Simulation summary

Within r²SCAN+rVV10, a top Hf atom (originally bonded to 6 F) carrying 4 Cl (the surface has 4 F fewer) on amorphous form of HfOF2 (1.39 nm² cell) (remark: a state may be metastable; one site of one small amorphous model) is found to have a Bader charge of the Hf atom of 2.58 e, a total Bader charge of the ligands of -2.50 e, an outward shift of the Hf atom of 0.19 angstrom, a shortest Hf-surface bond distance, d_min of 1.99 angstrom and a number of remaining Hf–surface bonds of 2.